SOGGA gives the Mg-Hf-Ga compound MgHfGa2 (space group P4/mmm) an atomic volume of 17.1 A^3/atom.
r2SCAN gives the Nb-V compound Nb8V (space group I4/mmm) a lowest zone-centre optic mode frequency (negative when imaginary) of 112.5 1/cm.
DD-PBE0 predicts that famatinite InGa3As4 (at 1.5 GPa) has a theoretical electronic band gap of 0.71 eV. In the lab, In0.25Ga0.75As (alloy, F-43m) shows a band gap of 1.18 eV (film, strained on GaAs, optical measurement).
AM05 predicts that hafnium silicide (Hf3Si) (space group Pm-3m) has a formation enthalpy of -0.34 eV per atom.
r2SCAN predicts that molybdenum carbide (Mo2C) (space group P-31m) has an atomic volume of 12.4 A^3/atom.
SCAN+rVV10 gives titanium tantalum nitride (TiTa2N) (space group P4/nmm) a DOS within ~0.2 eV of EF of 0.569 states/eV per atom.
PBEsol predicts that the Ni-Au-In compound NiAuIn (space group Imma) (+1% uniaxial strain along [010]) has a theoretical electronic band gap of 0.00 eV.
HSE06 predicts that SiGe (space group Imm2) (at 0.5 GPa) has a theoretical electronic band gap of 0.55 eV. Measurements on Si0.5Ge0.5 (alloy, amorphous) find an optical gap of 1.43 eV (film, hydrogenated a-Si,Ge:H, about 50 at.% Ge, magnetron sputtered, Tauc plot).
r2SCAN+D3(BJ) gives CdPSe3 (space group R-3) (remark: without LO-TO splitting) an ω_max(Γ) of 463 1/cm.
HSE06 gives Hg2SeS (space group C2/m) an effective mass of electrons of 0.32 m_e.
r2SCAN+rVV10 predicts that CuGePS (space group R3m) (+3.38% shear strain between [1-100] and [11-20]) has a DOS within ~0.2 eV of EF of 0.056 states/eV per atom.
LDA gives Ti2SnS5Se (space group P3m1) (on the lattice of Hf2SnS5Se) (remark: doubtful: the gap is so narrow that the bands may be crossed or inverted) a theoretical Eg (direct) of 0.122 eV.